DFT results

According to DFT-r2SCAN, SrCa3Pt6Cu2 [#160] has a N(E) within ~0.4 eV of E_F of 0.452 states/eV per atom, a maximum zone-centre phonon frequency ω_max of the modelled cell of 236.1 cm⁻¹ and a ΔH_mix relative to Ca2Pt3Cu (R-3m) and Sr2Pt3Cu (R-3m) of 4.948 meV atom⁻¹.

According to DFT-HSE06, InAl3As2Sb2 [R3m] (+3% biaxial strain in the (0001) plane) (remark: without LO-TO splitting) has a highest phonon wavenumber at q = 0 (without LO–TO splitting) of 359 cm⁻¹.

At the DFT-PBEsol level, Ti2NbAu [#123] (same cell size and shape as Zr2NbAu) shows a theoretical electronic band gap of 0.00 eV.

At the DFT-PBEsol level, PtRhB2 [#119] (P = 1.5 GPa) (remark: without LO-TO splitting) shows a highest phonon wavenumber at q = 0 (without LO–TO splitting) of 806 cm⁻¹.

According to DFT-r2SCAN, Rb2SrSnPbSe4 [Cm] (remark: doubtful) has a static ε_r of 12.7.

According to DFT-HSE06, KSnS3 [#2] has a theoretical electronic band gap of 2.48 eV.

At the OFR2 level, BaSrSn2S4 [P2/m] shows an electron effective mass of 0.29 mₑ.

According to DFT-PBEsol, SrSnN2 [I-42d] has a lowest optical-branch frequency at the BZ center (negative for an imaginary mode) of 113.4 cm⁻¹.

According to DFT-r2SCAN, Sc3Ga [#221] has a cell volume per atom of 21.0 Å3/atom.

According to DFT-HSE06, CsRbLi4BiSb [#25] (P = 2 GPa) has a cell volume per atom of 28.5 Å3/atom.

According to r²SCAN-L, TiNb2RuN4 [P-3m1] has a N(E) within ~0.2 eV of E_F of 0.676 states/eV per atom.

At the PET-MAD-S 1.6 (machine-learned potential) level, Hg3BiClI2 [#6] (remark: without LO-TO splitting) shows a highest phonon wavenumber at q = 0 (without LO–TO splitting) of 178 cm⁻¹.

At the spline MEAM (force field) level, hexagonal diamond Si (-2% (11-20) biaxial strain) shows a lowest optical-branch frequency at the BZ center (negative for an imaginary mode) of 100.1 cm⁻¹.

According to r²SCAN+SOC, Ti2Pt [#139] has a N(E) within ~0.2 eV of E_F of 0.537 states/eV per atom and an avg. Fermi velocity v_F of 4.976 10⁵ m/s.

According to PET-OMAD-S+D3(BJ) (machine-learned potential), Cd3Mg2STe4 [#160] has a cell volume per atom of 30.5 Å3/atom.

According to SevenNet-l3i5 (machine-learned potential), GaAl3As3Sb [#8] (-1.5% (100) biaxial strain) (remark: without LO-TO splitting) has a highest phonon wavenumber at q = 0 (without LO–TO splitting) of 339 cm⁻¹.

According to r²SCAN+rVV10, Tl2PbCl6 [#164] (remark: doubtful: it relaxed to a cell whose proportions differ from the given one's by over 8%) has a theoretical electronic band gap of 1.39 eV.

At the TPSS level, Li2SnPbSe3 [#8] shows a reciprocal of the direction-averaged inverse hole effective mass of 0.552 mₑ.

At the DFT (LDA) level, GaBrI2 [#12] shows a reciprocal of the direction-averaged inverse hole effective mass of 0.820 mₑ, a shear modulus (VRH average) of 5.21 GPa, an E_Hill of 13.40 GPa and a VRH Poisson's ratio of 0.287.

At the DFT-HSE06 level, Sn2PbSi [#5] shows a bulk modulus K of 47 GPa.

According to DFT-HSE06, MgCdZn2O4 [I-42m] has a theoretical smallest valence-to-conduction band gap at the same k-point of 2.474 eV.

At the PBEsol+U level, paramontroseite VO2 shows a magnetic moment of 0.33 μ_B/atom.

At the DFT-PBEsol level, Ag4SnSb [#99] shows a bulk modulus K of 88 GPa.

At the DFT-HSE06 level, Al4CO4 [I-4] shows a theoretical electronic band gap of 4.51 eV.